Calculated properties

Sb2SiSe4 [R3m]; the study of doping limits (r2SCAN+rVV10, against HSE06's band edges); n-type doping limit below the CBM: 1.87 eV; p-type doping limit relative to the valence band maximum: 1.03 eV
lithium calcium titanium oxide (Li2CaTiO4) [#121]; the study of doping limits (r2SCAN, against HSE06's band edges); n-type doping limit below the CBM: 0.73 eV; p-type doping limit relative to the valence band maximum: 0.93 eV
ordered In0.5Al0.5P [#115]; the study of doping limits (r2SCAN, against HSE06's band edges); n-type doping limit below the CBM: -0.26 eV; p-type doping limit relative to the valence band maximum: -0.17 eV
ordered Mg0.5Zn0.5SiP2 [#82]; the study of doping limits (r2SCAN+rVV10, against HSE06's band edges); n-type doping limit below the CBM: -0.17 eV; p-type doping limit relative to the valence band maximum: 0.52 eV; minimum of the electron and hole doping limits: -0.17 eV